DFT results

HISS predicts that Sc5In2Al (I4/mmm) has a calculated E_gap of 0.00 eV.
DFT-r2SCAN predicts that CoNi2CuAl4 (R-3m) has an electronic density of states near the Fermi level (within about 0.4 eV) of 0.360 states/eV per atom.
DFT-r2SCAN gives a neutral lithium interstitial in Ge4Si3 (Cm) (42 atoms/cell) a largest displacement of a host atom of 0.093 angstrom.
DFT-r2SCAN predicts that SrBa2PbTe4 (P2/m) has a lattice parameter a of 8.377 angstrom, a cell parameter along the b axis of 4.841 angstrom, a lattice constant c of 8.395 angstrom, a ρ of 5.586 g cm⁻³, an average nearest-neighbour interatomic distance of 3.385 angstrom and an average distance between Ba and its 6 nearest neighbours of 3.495 angstrom.
r²SCAN+SOC predicts that a selenium-on-sulfur substitution in Sc4S (R-3m) (1 of 7 replaced) has an electronic density of states near the Fermi level (within about 0.4 eV) of 1.263 states/eV per atom.
revTPSS predicts that a neutral W vacancy (site 1 of 3) in W2Se3Te (P-6m2) (36-atom cell) (remark: doubtful) has a net spin magnetic moment per cell of 0.071 Bohr magnetons and a maximum spin magnetic moment on a single atom of 0.014 Bohr magnetons.
DFT-r2SCAN gives a neutral Mg vacancy (6-fold site) in Mg5PdZn2 (Fmmm) (32-atom cell) an electronic density of states near the Fermi level (within about 0.4 eV) of 0.326 states/eV per atom.
r²SCAN+rVV10 predicts that a neutral molybdenum-on-gallium antisite defect in MoNi9Ga2 (P4/mmm) (48 atoms/cell) has an electronic density of states near the Fermi level (within about 0.4 eV) of 0.702 states/eV per atom.
DFT-PBEsol gives NbW3Mo (Fmm2) a calculated E_gap of 0.00 eV.
MS0 gives Ca substituting for Sc in Sc2CdSe4 (I41/amd) (1 in 8) a calculated width of the largest electronic gap close to EF of 0.971 eV and a calculated electronic gap between occupied and empty levels of 0.000 eV.
SevenNet-l3i5 (machine-learned potential) gives Sn2Ge2TeSe3 (Cm) a mean atomic volume of 27.3 Å³ per atom.
rev-vdW-DF2 predicts that TaCo2Te3 (P2_1/m) has a mean atomic volume of 22.3 Å³ per atom.
DFT-PBEsol predicts that a neutral C vacancy (site 2 of 3) in Hf5TiC6 (P-3m1) (36-atom cell) has an electronic density of states near the Fermi level (within about 0.4 eV) of 0.183 states/eV per atom.
DFT-PBEsol gives a gallium-on-platinum substitution in CrPt4PdP (P4/mmm) (1 of 16 replaced) an electronic density of states near the Fermi level (within about 0.4 eV) of 0.687 states/eV per atom, a spin polarisation of the electronic states near the Fermi level of 61.86 %, a net spin magnetic moment per cell of 14.81 Bohr magnetons and a maximum spin magnetic moment on a single atom of 3.199 Bohr magnetons.
PBEsol+DMFT gives a bismuth-on-cobalt substitution in L21 FeCo2Ge (1 of 16 replaced) a largest paramagnetic-state d-shell local moment at long times of 2.564 Bohr magnetons and a largest unscreened (instantaneous) d-shell local moment of 2.752 Bohr magnetons.
DFT-r2SCAN predicts that a neutral antimony vacancy in InB4PSb4 (I-4) (30 atoms/cell) has a calculated width of the largest electronic gap close to EF of 0.434 eV and a calculated electronic gap between occupied and empty levels of 0.000 eV.